First-principles data

Crystal & Symmetry & Theory & Result \\
\hline
ordered Hg0.2Zn0.8S & I-4 & HSE06 & theoretical bandgap energy 2.5 eV \\
Ac2HfN2Te2 & I4/mmm & PBEsol & lowest q = 0 optical phonon frequency ν_opt (minus sign if imaginary) 25.02 1/cm; onset energy of strong light absorption (abs. coeff. 10/μm) 1.734 eV; 589 nm reflectivity 36.19 %; n(589 nm) 3.818; extinction coefficient at 589 nm 0.849; n(193 nm) 1.765 \\
KNaNb2O6 & Cm & r2SCAN & ΔEf -2.8 eV/atom \\
Zr3N4 & R-3m & r2SCAN & ΔE relative to I-43d -8.54 meV per atom \\